At the r2SCAN meta-GGA level, Cu13Al2SnS16 (space group Pmm2, No. 25) shows an average volume per atom of 18 Å³ per atom.